ZrMo$_2$C$_2$ (space group Immm, orthorhombic) / r2SCAN+SOC / density of states within about 0.2 eV of the Fermi energy 0.549 states/eV per atom
KNaSe (space group P4/nmm, tetragonal) / MACE-MPA-0 (machine-learned potential) / frequency of the lowest Γ-point optical mode (negative values denote imaginary frequencies) 75.28 1/cm
Cu$_2$CdSiTe$_4$ (space group Ama2, orthorhombic), +2.25% shear strain between [100] and [010] / r2SCAN0 / calculated lowest direct bandgap 2.065 eV
Al2B2P3As (space group P3m1) / PBEsol / bulk elastic modulus 102 GPa
BaPdRhGe$_2$ (space group F222, orthorhombic), I-4m2 order / MACE-MPA-0 (machine-learned potential) (remark: doubtful) / volume 22.5 Å³/atom
ScInTe2 (space group P-3m1) / PET-MAD-S 1.6 (machine-learned potential) / volume 31.2 Å³/atom
BaSr$_2$Ti$_3$O$_9$ (space group P4/mmm, tetragonal), +3% biaxial strain in the (100) plane / PBEsol / volume 12.6 Å³/atom
Nb$_4$Mo$_3$Ni$_2$ (space group P$\bar{3}$m1, trigonal), on the lattice of Nb4Mo3Ru2 / r2SCAN+rVV10 / density of states within about 0.2 eV of the Fermi energy 1.134 states/eV per atom